Computed values

Within PET-OMat-S (machine-learned potential), WPd<sub>12</sub>Sn<sub>3</sub> (P4/mmm) is found to have a bulk modulus of 156 GPa.

Within PET-OMat-S (machine-learned potential), Mg3Gd2Ni2 (Cmmm) is found to have a formation energy of -0.26 eV per atom.

Within SG4, a Co<sub>Ga</sub> center in α-gallium(III) oxide (R-3c) (1 in 16) is found to have a computed widest gap near the Fermi level of 1.601 eV and a computed gap between filled and empty levels of 1.601 eV. Experiment gives undoped Ga2O3 (α, corundum, R-3c) a band gap of 5.1 eV.

Within SCAN+rVV10, YScPt<sub>2</sub> (Fm-3m) is found to have a density of states within about 0.4 eV of the Fermi level of 0.514 states/eV per atom.

A S<sub>N</sub> center in tantalum nitride (TaN) (I4<sub>1</sub>md) (1 in 18) was studied in HSE06 (remark: doubtful: it includes the strain energy of another functional's geometry), where its substitution energy equals 3.23 eV.

Within r2SCAN, a (11-20) slab of CaLaPTe (R3m) (10.8 Å film) is found to have a surface energy of 0.95 J/m².

A neutral Ag vacancy (3-fold site) in Ag3PtF7 (Cm) (33-atom cell) was studied in PBEsol, where its computed widest gap near the Fermi level equals 1.207 eV and its computed gap between filled and empty levels equals 0.000 eV.

The (100) surface of Pt2GeSn (Pmmn) (7.9 Å film) was studied in MS-B86bl (remark: doubtful: it includes the strain energy of another functional's geometry), where its surface energy equals 1.07 J/m².

Within HISS, HfZrTiPd<sub>2</sub>Ni<sub>2</sub>As<sub>4</sub> (Pm) is found to have a computed gap between filled and empty levels of 0.000 eV.

A (110) film of CuGaTe2 (about 8 Å thick, with S for the outermost Te) was studied in HSE06, where its computed band gap equals 1.81 eV.

Within OFR2, a Mg<sub>Si</sub> center in zinc-blende silicon carbide (1 in 27) (remark: doubtful: it includes the strain energy of another functional's geometry) is found to have a substitution energy of 4.02 eV.

Within PET-OMat-S (machine-learned potential), Cu<sub>2</sub>Ag<sub>2</sub>TiTe<sub>4</sub> (C2) is found to have a volume of 26.9 Å³ per atom.

MoPt<sub>3</sub> (P6<sub>3</sub>/mmc) was studied in PBEsol+DMFT, where its largest lasting moment of a d shell in the paramagnet equals 0.216 μB, its largest instantaneous moment of a d shell equals 1.801 μB and its mass enhancement of the quasiparticles equals 1.120.

A (100) slab of Pd<sub>3</sub>Ag<sub>4</sub> (Immm) (4.2 Å film) was studied in PBEsol, where its work function equals 4.57 eV.

A (010) slab of In<sub>3</sub>GaPSb<sub>3</sub> (Cm) (8.8 Å film) was studied in r2SCAN, where its mean distance to the nearest neighbour equals 2.597 Å, its distance between the film's outermost nuclei equals 7.472 Å and its shortest distance between two atoms equals 2.320 Å.

An As<sub>Rh</sub> center in CrRh<sub>3</sub> (Pm-3m) (1 in 24) was studied in GAM (remark: doubtful: a reported test of magnetic order or of stability may not show what is said of it), where its net spin moment of the cell equals 11.94 μB.